compound; symmetry; case; theory; remark; result
BaPbSO₆; P312; using the RaPbSO₆ cell parameters; DFT (LDA); without LO-TO splitting; highest optical phonon frequency at Γ 696 1/cm
Ta₅VCN₅; P3m1; -; DFT-r2SCAN; -; electron-phonon resistivity at 300 K 25.9 μΩ-cm
ordered W₀.₅Mo₀.₅Ru₃; P6̄m2; -; DFT-PBEsol; -; electron-phonon resistivity at 300 K 21.3 μΩ-cm
molybdenum aluminum germanide (MoAlGe); P3₂12; -; r2SCAN+rVV10; -; theoretical band gap 0.00 eV
lutetium cobalt germanide (LuCo₂Ge₂); I4/mmm; -1.5% uniaxial deformation along [001]; MACE-MPA-0 (machine-learned potential); -; frequency of the lowest Γ-point optical mode (negative values denote imaginary frequencies) 74.96 1/cm
BaAu2AgZn2; P-3m1; -; MACE-MPA-0 (machine-learned potential); -; frequency of the lowest Γ-point optical mode (negative values denote imaginary frequencies) 46.76 1/cm
CaMgSe2; R-3m; -; DFT-r2SCAN; -; "lattice parameter a 4.033 Å; unit-cell edge length c 19.77 Å; mass density 3.976 g/cm^3; mean distance to the closest neighbouring atom 2.815 Å"
magnesium tantalum nitride (Mg₃TaN₃); Cmcm; ε_biax = -1% in the (100) plane; DFT-r2SCAN; without LO-TO splitting; highest optical phonon frequency at Γ 858 1/cm
CsKPtH2; R3m; -; DFT (LDA); -; theoretical band gap 2.39 eV
intermetallic V₃CrRu₄; Im3̄m; -; DFT-r2SCAN; doubtful; V/N 13.4 Å³ per atom
Ti₂SnS₅Te; P1; -; r2SCAN+D3(BJ); -; "mass density 4.112 g/cm^3; mean distance to the closest neighbouring atom 2.452 Å; lattice parameter a 6.117 Å; unit-cell edge length b 6.293 Å; unit-cell edge length c 6.970 Å; mean distance between the titanium site and the 5 closest atoms 2.428 Å"
cerium chromium nitride (Ce₃CrN); Pm3̄m; -; MACE-MPA-0 (machine-learned potential); -; V/N 23.2 Å³ per atom